Computed values

the reaction Ru(dmpd)2* → Ru(CH3C(CH2)CHC(CH2)CH2)(dmpd)* + H* on Ru(10-15) precovered with 11.8 H per nm², 1.69 nm² cell, dmpd: 2,4-dimethylpentadienyl by harmonic transition-state theory on optB88-vdW//rev-vdW-DF2 (remark: the same calculation in rev-vdW-DF2 missed its lab check on clean surfaces' barriers; may be too fast, as any rise to the separated fragments isn't counted) → log10 of the reaction probability per collision from the gas (300 °C, if the layer doesn't block it) 0.0
reaction Rh(cod)(Cp)* → Rh(Cp)* + cod* on Rh(111) precovered with 5.1 H per nm², 1.57 nm² cell, cod: 1,5-cyclooctadiene by harmonic transition-state theory on RPBE//rev-vdW-DF2 (remark: any barrier to entering the layer is left out; DFT didn't follow the whole path; may be too fast, as any rise to the separated fragments isn't counted) → log10 of the reaction probability per collision from the gas (300 °C, if the layer doesn't block it) -22.9